Simulation summary

We ran HSE06 on Ca3Ga2O6 (I4/mmm) and found that its calculated VBM–CBM gap is 3.30 eV.
When TiTe5 (Cmcm) is calculated with r2SCAN+D4, the formation energy per atom is -0.41 eV per atom.